First-principles data

[SCAN] rock-salt RbH in Fm-3m, #225, neutral point defect Vac_Rb, 32-atom cell, H-rich (remark: doubtful: it includes the strain energy of another functional's geometry): E_form = 2.70 eV
[PBEsol] MoReS2Te2 in Imm2, neutral Re vacancy, 24-atom cell, from the pure elements: E_form = 2.39 eV
[PBEsol] Fe3 Ge1 in Pm-3m, #221, neutral point defect N_i, 32-atom cell, Fe-rich: E_form = -0.31 eV
[PET-OMAD-S (machine-learned potential)] N2 Nb1 Zr1 in Pmma, #51, neutral point defect C_i, 32-atom cell, from the pure elements: E_form = 4.75 eV
[PBEsol] C5 Hf1 Si4 in I-4, #82, neutral point defect Si_C (next to 1 Hf and 3 Si), 40-atom cell, from the pure elements: E_form = 2.87 eV
[PET-OMat-S+D3(BJ) (machine-learned potential)] willemite-II Si3N4 in I-43d, neutral N vacancy, 28-atom cell, Si-rich: E_form = 2.69 eV
[MACE-MPA-0 (machine-learned potential)] PdNiP in P31m, neutral Ni-on-Pd antisite, 27-atom cell, from the pure elements: E_form = 0.01 eV
[PBEsol] As1 Fe1 Na1 in P4/nmm, #129, neutral point defect Vac_Fe, 24-atom cell, from the pure elements (remark: doubtful): E_form = 0.72 eV
[PET-MAD-S 1.6 (machine-learned potential)] TaWTiN3 in P3, neutral W vacancy, 36-atom cell, from the pure elements: E_form = 2.05 eV
[PBE] Al1 Ga2 P1 Sb2 in P3m1, #156, neutral point defect Vac_Sb (next to 3 Al and 1 Ga), 24-atom cell, from the pure elements: E_form = 2.84 eV
[PBEsol] S2 Ta1, neutral point defect Vac_S in a sheet, under +4% of biaxial strain in its plane, 36-atom cell, S-rich (remark: doubtful: it includes the strain energy of another functional's geometry): E_form = 1.22 eV
[PBEsol] B4 MgS, neutral point defect Vac_S, under +1.6% of biaxial strain in the (0001) plane, 36-atom cell, S-rich: E_form = 4.23 eV
[PBE] Ge4SSeTe2 in Pm, neutral Ge vacancy (next to 1 Se and 2 Te), 32-atom cell, from the pure elements (remark: doubtful: it includes the strain energy of another functional's geometry): E_form = 1.06 eV
[PET-OMat-S+D3(BJ) (machine-learned potential)] As4 Ga5 P1 in Cm, #8, neutral point defect Vac_Ga (site 2 of 5), 30-atom cell, from the pure elements: E_form = 2.95 eV
[r²SCAN] Cu2 Ge1 Se3 in Cc, #9, neutral point defect Vac_Cu (site 1 of 2), 36-atom cell, from the pure elements: E_form = 0.34 eV
[SevenNet-l3i5 (machine-learned potential)] diamond-cubic Ge in Fd-3m, neutral Cu interstitial, 32-atom cell, from the pure elements: E_form = 1.25 eV